Q: What does r²SCAN give for CdHgZnTe$_{3}$ [Pmm2]?
A: The density is 6.397 g/cm3, the average nearest-neighbor distance is 2.714 Å, the length of lattice vector a is 4.523 Å, the b-axis length is 13.60 Å, the cell parameter along the c axis is 6.425 Å and the mean distance between the tellurium site and the 4 closest atoms is 2.778 Å.